- Ga2SeTe2 [Imm2], at 4 GPa: r²SCAN minimum optical phonon frequency ω_min at the Γ point (imaginary modes negative) 52.59 1/cm, direction-averaged lattice contribution to the thermal conductivity at 300 K 5.087 W m⁻¹ K⁻¹, isotopically pure lattice thermal conductivity κ_pure at 300 K, averaged over x, y and z 5.209 W m⁻¹ K⁻¹
- Ta3Cr [P4/mmm], -1% biaxial strain in the (100) plane: PET-OMat-S (machine-learned potential) minimum optical phonon frequency ω_min at the Γ point (imaginary modes negative) 91.29 1/cm
- Cs2HfCl4Br2 [C2/m], +2% biaxial strain in the (100) plane: r²SCAN minimum optical phonon frequency ω_min at the Γ point (imaginary modes negative) 32.00 1/cm, mean electronic dielectric constant ε_∞ 2.887, zero-frequency electronic refractive index (directional average) 1.699
- In2TiCl6 [C2/m]: rVV10 minimum optical phonon frequency ω_min at the Γ point (imaginary modes negative) 10.93 1/cm